First-principles data

- PaVCo2H6 in R-3m, no. 166: DFT-r2SCAN absorptive part of the interband relative permittivity at 0.5 eV 27, absorptive part of the interband relative permittivity at 0.75 eV 17, absorptive part of the interband relative permittivity at 1 eV 24, absorptive part of the interband relative permittivity at 1.25 eV 16, absorptive part of the interband relative permittivity at 1.5 eV 17, absorptive part of the interband relative permittivity at 2 eV 15
- LaRh6SiSb3 in P-6m2: DFT-r2SCAN absorptive part of the interband relative permittivity at 3 eV 13, absorptive part of the interband relative permittivity at 5 eV 9.0
- Hf4C2SbTe in P-6m2, no. 187: DFT-r2SCAN absorptive part of the interband relative permittivity at 0.5 eV 39, absorptive part of the interband relative permittivity at 0.75 eV 43, absorptive part of the interband relative permittivity at 1 eV 36, absorptive part of the interband relative permittivity at 1.25 eV 24, absorptive part of the interband relative permittivity at 1.5 eV 23, absorptive part of the interband relative permittivity at 2 eV 14
- Y3Mg3PdCuGa in P-6, no. 174: DFT-r2SCAN absorptive part of the interband relative permittivity at 3 eV 8.2, absorptive part of the interband relative permittivity at 5 eV 6.8
- Y2IrSn2 in C2/m, no. 12: DFT-r2SCAN absorptive part of the interband relative permittivity at 0.5 eV 37, absorptive part of the interband relative permittivity at 0.75 eV 27, absorptive part of the interband relative permittivity at 1 eV 22, absorptive part of the interband relative permittivity at 1.25 eV 18, absorptive part of the interband relative permittivity at 1.5 eV 17, absorptive part of the interband relative permittivity at 2 eV 15
- BaAu4Sn12 in Im-3, no. 204: DFT-r2SCAN absorptive part of the interband relative permittivity at 3 eV 15, absorptive part of the interband relative permittivity at 5 eV 4.7
- Y5Mg4Ru4 in I4/m, no. 87: DFT-r2SCAN absorptive part of the interband relative permittivity at 3 eV 16, absorptive part of the interband relative permittivity at 5 eV 4.4
- Ba2Y3S6 in C2/m, no. 12: r2SCAN+rVV10 absorptive part of the interband relative permittivity at 0.5 eV 1.3, absorptive part of the interband relative permittivity at 0.75 eV 0.34, absorptive part of the interband relative permittivity at 1 eV 0.12, absorptive part of the interband relative permittivity at 1.25 eV 0.05, absorptive part of the interband relative permittivity at 1.5 eV 0.21, absorptive part of the interband relative permittivity at 2 eV 0.36